Computed values

BiCaTbTe (P4/mmm, tetragonal), temperature: 300, doping: 20 by DFT-PBEsol (remark: 4f levels left out) -> complexity factor with 10²⁰ electrons per cm³ at 300 K 2.0, complexity factor with 10²⁰ holes per cm³ at 300 K 1.5, two-signed Seebeck coefficient at 300 K 0 μV/K